Simulation summary

glassy Si27.8La7.9Al5.8O23.4N35.1 by r2SCAN with HSE06's shift (remark: a learned potential made the glass) → refractive index at a wavelength of 633 nm 1.981
amorphous Ge20Ag18S62 by r2SCAN with HSE06's shift (remark: a learned potential made the glass; this method failed a lab check: Tauc gap, between like materials) → calculated Tauc gap energy ET 1.86 eV
amorphous Ca48La32Ti20 by DFT (r2SCAN) (remark: a learned potential made the glass) → mass density (ρ) 3.371 g/cm3, mean coordination number (MCN) 12.2, average bond length 3.686 Å, per-atom formation energy 0.191 eV atom⁻¹
glassy La-B-Si-Al-O (cation ratio La:B:Si:Al = 30:27:23:20) by DFT (r2SCAN) (remark: a learned potential made the glass) → ε(0) 11.5
glassy La-doped SiO2 (20 cation % La) by DFT (r2SCAN) (remark: a learned potential made the glass) → calculated Eg (with band tails) 4.48 eV
glassy gallium-antimony-tellurium-sulfur (12 at.% Ga, 7 at.% Sb, 43 at.% Te and 38 at.% S) by r2SCAN with HSE06's shift (remark: a learned potential made the glass) → refractive index at a wavelength of 1550 nm 3.913
glassy indium-germanium-antimony-tellurium (20 at.% In, 30 at.% Ge, 12 at.% Sb and 38 at.% Te) by r2SCAN+rVV10 (remark: a learned potential made the glass) → mass density (ρ) 5.876 g/cm3, E-modulus 34.4 GPa, mean coordination number (MCN) 3.32, average bond length 2.788 Å, per-atom formation energy -0.0511 eV atom⁻¹
amorphous As24Ge11.5Sb11S53.5 by r2SCAN+D3 (remark: a learned potential made the glass) → ΔE_form -0.137 eV atom⁻¹
amorphous Sb20Ge16As5Se59 by DFT (r2SCAN) (remark: a learned potential made the glass) → ε(0) 14.6
amorphous Ta57Nb34La9 oxide by r2SCAN with HSE06's shift (remark: a learned potential made the glass) → calculated Tauc gap energy ET 4.36 eV, refractive index at a wavelength of 633 nm 2.136
glassy Si-Al-Zr-O (cation ratio Si:Al:Zr = 55:36:9) by DFT (r2SCAN) (remark: a learned potential made the glass) → ε(0) 6.18
glassy Hf-Ti-Ta-O (cation ratio Hf:Ti:Ta = 59:24:17) by DFT (r2SCAN) (remark: a learned potential made the glass) → ε(0) 20.5